DFT results

NbWNi₆ [#25]; r2SCAN; net magnetization 0.00 Bohr magnetons per atom